DFT results

| Compound | Case | Method | Remark | Result |
|---|---|---|---|---|
| reaction Ru(PhEt)(chd)* → Ru(cyclo[C(CH2CH2)CHCHCHCHCH])(chd)* + H* on Ru(10-15) precovered with 5.9 NH per nm² | 1.69 nm² cell, PhEt: ethylbenzene, chd: 1,3-cyclohexadiene | optB88-vdW//rev-vdW-DF2 | the same calculation in rev-vdW-DF2 missed its lab check on clean surfaces' barriers; the layer rearranges into a higher form than its reference, and a lower one may exist; the search may have missed a lower arrangement of the layer | TS energy vs. gas-phase reactant -1.84 eV; transition-state destabilisation relative to the clean surface, both energies referenced to the gas (positive = less stable) 2.94 eV |
| splitting of surface-bound Ti(CH3)Cl3 into surface-bound Ti(CH2)Cl3 and one hydrogen adatom on the Si termination of C54-TiSi2(111) precovered with CH3 at an areal density of 8.8 nm⁻² | in-plane cell area 1.36 nm² | r2SCAN+rVV10//rev-vdW-DF2 | the same calculation in rev-vdW-DF2 missed its lab check on clean surfaces' barriers; the surface itself rearranges; the layer rearranges into a higher form than its reference, and a lower one may exist; may include a further rebuilding of the surface | TS energy vs. gas-phase reactant 1.61 eV |
| elementary step HCHO* → HCO* + H* on PF3-covered Rh(111) with 3.0 preadsorbed PF3 per nm² | in-plane cell area 1.01 nm² | rev-vdW-DF2 | this method missed its lab check on clean surfaces' barriers; any barrier to entering the layer is left out | TS energy vs. gas-phase reactant -1.01 eV |
| SiH3CH3* → SiH2CH3* + H* on NbSi2(10-12), Si-terminated, 7.8 CH3 nm⁻² precoverage | in-plane cell area 1.53 nm² | optB88-vdW//rev-vdW-DF2 | the same calculation in rev-vdW-DF2 missed its lab check on clean surfaces' barriers; the barrier may be far too high, as the path may not begin at the reactant's lowest pose; the surface itself rearranges; the layer rearranges into a higher form than its reference, and a lower one may exist; may include a further rebuilding of the surface; any barrier to entering the layer is left out | TS energy vs. gas-phase reactant 0.24 eV |
| dissociation of adsorbed MoOCl4 into adsorbed MoOCl3 and Cl on Cl-precovered Mo(321) (7.2 Cl atoms per nm²) | in-plane cell area 1.11 nm² | r2SCAN+rVV10//rev-vdW-DF2 | the same calculation in rev-vdW-DF2 missed its lab check on clean surfaces' barriers; the saddle has no imaginary mode on a rigid slab; the layer rearranges into a higher form than its reference, and a lower one may exist; any barrier to entering the layer is left out | TS energy vs. gas-phase reactant -3.33 eV |
| the reaction Al(C2H5)3* → Al(C2H5)2* + C2H5* on Al/Co-terminated CoAl(110) precovered with 4.4 Cl per nm² | 0.91 nm² cell | r2SCAN+rVV10//rev-vdW-DF2 | the same calculation in rev-vdW-DF2 missed its lab check on clean surfaces' barriers; the saddle has no imaginary mode on a rigid slab; the layer rearranges into a higher form than its reference, and a lower one may exist; the slab's lower magnetic state isn't used | TS energy vs. gas-phase reactant -0.76 eV |
| MoF6* dissociation into MoF5* and F* on the Si-terminated (112) surface of tetragonal MoSi2 with 4.8 preadsorbed I atoms per nm² | in-plane cell area 1.24 nm² | rev-vdW-DF2 | this method missed its lab check on clean surfaces' barriers; the surface itself rearranges; the layer rearranges into a higher form than its reference, and a lower one may exist; any barrier to entering the layer is left out | TS energy vs. gas-phase reactant -0.78 eV |
| the reaction Rh(CH2CHCH2)(CO)2* → Rh(CH2CCH2)(CO)2* + H* on Si-terminated MnP-type RhSi(011) (axes b < a < c) precovered with 3.8 CH2CHCH2 per nm² | 1.58 nm² cell | rev-vdW-DF2 | this method missed its lab check on clean surfaces' barriers; the layer has a lower arrangement that the search missed; the surface itself rearranges; the barrier may be too low, as DFT didn't follow the whole path; any barrier to entering the layer is left out | TS energy vs. gas-phase reactant -0.22 eV |
| reaction Al(CH3)2Cl* → Al(CH3)Cl* + CH3* on Al-terminated γ-TiAl(110) precovered with 17.5 Al per nm² | in-plane cell area 1.37 nm² | rev-vdW-DF2 | this method missed its lab check on clean surfaces' barriers; the barrier may be too high, as the path starts above the reactants' lowest state | TS energy vs. gas-phase reactant -0.60 eV; transition-state destabilisation relative to the clean surface, both energies referenced to the gas (positive = less stable) 0.63 eV |
| reaction Si2Cl6* → 2 SiCl3* on Ni/Si-terminated NiSi(111) precovered with 7.8 Ni per nm² | in-plane cell area 1.16 nm² | rev-vdW-DF2 | this method missed its lab check on clean surfaces' barriers; the path may rise further; only an estimate, as no saddle converged; the top lies below the separated reactants or products | TS energy vs. gas-phase reactant -1.19 eV |
| reaction HCOOH* → HCO* + OH* on Ir(111) precovered with 1.9 (MeCp) per nm² | in-plane cell area 1.61 nm² | RPBE//rev-vdW-DF2 | any barrier to entering the layer is left out | TS energy vs. gas-phase reactant 0.85 eV |
| the reaction Zn(Me-amd)(C2H5)* → Zn(Me-amd)* + C2H5* on Co(0001) | Me-amd: N,N'-dimethylacetamidinate | rev-vdW-DF2 | this method missed its lab check; an earlier saddle may be higher; a reactant or product has no intact minimum | TS energy vs. gas-phase reactant -1.38 eV |
| the reaction Ni(dmap)2* → Ni(CH3N(CH3)CH2C(CH3)O)(dmap)* + H* on Al/Ni-terminated NiAl(110) precovered with 4.9 C2H5 per nm² | 1.64 nm² cell, dmap: 1-dimethylamino-2-propoxide | RPBE//rev-vdW-DF2 | the barrier may be too high, as the path starts above the reactants' lowest state | TS energy vs. gas-phase reactant 2.75 eV |
| the reaction TaI5* → TaI4* + I* on Si-terminated TaSi2(10-12) precovered with 6.5 CH3 per nm² | 1.53 nm² cell | rev-vdW-DF2 | this method missed its lab check on clean surfaces' barriers; the surface itself rearranges; any barrier to entering the layer is left out | TS energy vs. gas-phase reactant -0.64 eV |
| the reaction WCl6* → WCl5* + Cl* on Si-terminated tetragonal WSi2(112) precovered with 3.2 N(CH3)2 per nm² | 1.24 nm² cell | rev-vdW-DF2 | this method missed its lab check on clean surfaces' barriers; any barrier to entering the layer is left out | TS energy vs. gas-phase reactant -2.06 eV |
| reaction Sc(acac)3* → Sc(CH3C(O)CHC(CH2)O)(acac)2* + H* on Al/Sc-terminated Al3Sc(111) precovered with 4.9 CH3 per nm² | 2.03 nm² cell, acac: acetylacetonate | r2SCAN+rVV10//rev-vdW-DF2 | the same calculation in rev-vdW-DF2 missed its lab check on clean surfaces' barriers; any barrier to entering the layer is left out | TS energy vs. gas-phase reactant -0.39 eV |
| the reaction NiCp(NO)* → Ni(cyclo[CCHCHCHCH])(NO)* + H* on Ni-terminated δ-Ni2Si(100) (axes b < a < c) precovered with 7.6 H per nm² | 1.05 nm² cell | r2SCAN+rVV10//rev-vdW-DF2 | the same calculation in rev-vdW-DF2 missed its lab check on clean surfaces' barriers; the barrier may be too high, as the path starts above the reactants' lowest state; the layer rearranges into a higher form than its reference, and a lower one may exist | TS energy vs. gas-phase reactant -0.92 eV; transition-state destabilisation relative to the clean surface, both energies referenced to the gas (positive = less stable) 1.30 eV |
| adsorbed Ni(CO)4 splitting into adsorbed Ni(CO)3 and adsorbed CO on the Si-terminated (111) facet of NiSi2, precovered with 2.6 N(CH3)2 nm⁻² | in-plane cell area 1.15 nm² | optB88-vdW//rev-vdW-DF2 | the same calculation in rev-vdW-DF2 missed its lab check on clean surfaces' barriers | TS energy vs. gas-phase reactant 0.31 eV |
| the reaction SiH3Cl* → SiH2Cl* + H* on Si-terminated CoSi2(111) precovered with 2.7 Me-amd per nm² | 1.49 nm² cell, Me-amd: N,N'-dimethylacetamidinate | optB88-vdW//rev-vdW-DF2 | the same calculation in rev-vdW-DF2 missed its lab check on clean surfaces' barriers; the layer has a lower arrangement that the search missed; any barrier to entering the layer is left out; DFT didn't follow the whole path | TS energy vs. gas-phase reactant -0.37 eV |
| the reaction SiCl4* → SiCl3* + Cl* on Si-terminated Mo3Si(110) precovered with 3.7 PF3 per nm² | 1.35 nm² cell | RPBE//rev-vdW-DF2 | a lower path may have been missed; DFT didn't follow the whole path | TS energy vs. gas-phase reactant 2.05 eV |